Computed values

O dangling bond (backed by one Si) with added H near the interface of SiO2 on Si(111) (model 2), depth in a-SiO₂ = 0.7 Å, relative to interface 2 | r²SCAN (remark: one site in one model; shallow levels aren't counted; a lower structure may be missing) | Fermi-level-independent charge state within the band gap of Si 0.00 e